First-principles data

| formula | space group | functional | result |
|---|---|---|---|
| monoclinic Ni<sub>2</sub>P<sub>5</sub>O<sub>15</sub> | P2/c, No. 13 | r²SCAN+U | nearest-neighbour P–O distance 1.47 Å; nearest-neighbour Ni–O distance 1.96 Å |
| rhombohedral Ba<sub>2</sub>PdPuO<sub>6</sub> (barium palladium plutonium oxide) | R-3, No. 148 | r²SCAN+U | nearest-neighbour Pd–O distance 2.02 Å; nearest-neighbour Pu–O distance 2.18 Å; nearest-neighbour Ba–O distance 2.82 Å |
| triclinic C<sub>4</sub>H<sub>12</sub>F<sub>6</sub>N<sub>10</sub>Si | P-1, No. 2 | r²SCAN+rVV10 | nearest-neighbour N–H distance 1.01 Å; nearest-neighbour C–N distance 1.31 Å; nearest-neighbour Si–F distance 1.68 Å; nearest-neighbour H–F distance 1.70 Å |
| tetragonal La<sub>2</sub>AuGa<sub>12</sub> intermetallic | P4/nbm, No. 125 | r²SCAN | nearest-neighbour spacing d(Ga–Ga) 2.45 Å; nearest-neighbour Au–Ga distance 2.61 Å; nearest-neighbour La–Ga distance 3.30 Å |
| monoclinic AgCoSe<sub>2</sub> (silver cobalt selenide) | C2/m, No. 12 | r²SCAN | nearest-neighbour Co–Se distance 2.37 Å; nearest-neighbour Ag–Se distance 2.51 Å |
| Rb2CuNiCl6 | I4/mmm | r²SCAN+U | nearest-neighbour Ni–Cl distance 2.30 Å; nearest-neighbour Cu–Cl distance 2.31 Å; nearest-neighbour Rb–Cl distance 3.41 Å |
| Au5Ga | P21/m | r²SCAN | nearest-neighbour Au–Ga distance 2.61 Å |
| RbK2InCl4 | P2/m | r²SCAN+rVV10 | nearest-neighbour K–Cl distance 3.10 Å; nearest-neighbour In–Cl distance 3.20 Å; nearest-neighbour Rb–Cl distance 3.23 Å |
| K3Y3SnS8 | R-3m | r²SCAN+rVV10 | nearest-neighbour Sn–S distance 2.61 Å; nearest-neighbour Y–S distance 2.73 Å; nearest-neighbour K–S distance 3.16 Å |
| tetragonal NbCuGa intermetallic | I4/mmm, No. 139 | r²SCAN | nearest-neighbour Cu–Ga distance 2.48 Å; nearest-neighbour Nb–Ga distance 2.65 Å |
| monoclinic Sr<sub>2</sub>NiPtO<sub>6</sub> (strontium nickel platinum oxide) | C2/m, No. 12 | r²SCAN+U | nearest-neighbour Pt–O distance 1.95 Å; nearest-neighbour Ni–O distance 2.02 Å; nearest-neighbour Sr–O distance 2.49 Å |
| La6Si2C | P21/c | r²SCAN | nearest-neighbour La–C distance 2.59 Å; nearest-neighbour La–Si distance 3.09 Å |
| hexagonal Sc<sub>2</sub>Ni<sub>3</sub>Si (scandium nickel silicide) | P6<sub>3</sub>/mmc, No. 194 | r²SCAN | nearest-neighbour Ni–Si distance 2.40 Å; nearest-neighbour Sc–Ni distance 2.76 Å |
| orthorhombic La<sub>2</sub>Ir<sub>2</sub>CuSi<sub>3</sub> (lanthanum iridium copper silicide) | Amm2, No. 38 | r²SCAN | nearest-neighbour Cu–Si distance 2.39 Å; nearest-neighbour Ir–Si distance 2.42 Å; nearest-neighbour La–Cu distance 3.18 Å; nearest-neighbour La–Si distance 3.18 Å |
| cubic La<sub>6</sub>Mg<sub>23</sub>Sb (lanthanum magnesium antimonide) | Fm-3m, No. 225 | r²SCAN | nearest-neighbour spacing d(Mg–Mg) 3.01 Å; nearest-neighbour La–Sb distance 3.19 Å |
| monoclinic Mn<sub>2</sub>Pd<sub>2</sub>Au<sub>5</sub> intermetallic | Cc, No. 9 | r²SCAN | nearest-neighbour Mn–Au distance 2.75 Å; nearest-neighbour Pd–Au distance 2.77 Å; nearest-neighbour Mn–Pd distance 2.79 Å; nearest-neighbour spacing d(Au–Au) 2.81 Å |
| monoclinic RbH<sub>2</sub>PO<sub>3</sub>S | Cm, No. 8 | r²SCAN | nearest-neighbour H–O distance 1.01 Å; nearest-neighbour P–O distance 1.53 Å; nearest-neighbour P–S distance 1.97 Å; nearest-neighbour Rb–O distance 3.01 Å |
| orthorhombic Mn<sub>5</sub>Al<sub>2</sub>B<sub>2</sub> (manganese aluminum boride) | Cmce, No. 64 | r²SCAN | nearest-neighbour spacing d(B–B) 1.79 Å; nearest-neighbour Mn–B distance 2.16 Å; nearest-neighbour Mn–Al distance 2.58 Å |
| monoclinic SmYBr<sub>3</sub> (samarium yttrium bromide) | C2/m, No. 12 | r²SCAN+rVV10 | nearest-neighbour Sm–Br distance 2.88 Å; nearest-neighbour Y–Br distance 2.89 Å |
| ThCr2Si2-type LaIr<sub>2</sub>Si<sub>2</sub> | - | r²SCAN | nearest-neighbour Ir–Si distance 2.41 Å; nearest-neighbour La–Si distance 3.21 Å |
| BaIn2O4 | Pnma | r²SCAN | nearest-neighbour In–O distance 2.16 Å; nearest-neighbour Ba–O distance 2.66 Å |
| Hf4C3S | R-3m | r²SCAN | nearest-neighbour Hf–C distance 2.22 Å; nearest-neighbour Hf–S distance 2.69 Å |
| C10H16Br3HgN | P-1 | r²SCAN+rVV10 | nearest-neighbour H–C distance 1.08 Å; nearest-neighbour spacing d(C–C) 1.39 Å; nearest-neighbour N–C distance 1.49 Å; nearest-neighbour Hg–Br distance 2.53 Å |
| Ta5VFe4 | P4/mmm | r²SCAN | nearest-neighbour Ta–Fe distance 2.65 Å; nearest-neighbour Ta–V distance 2.72 Å |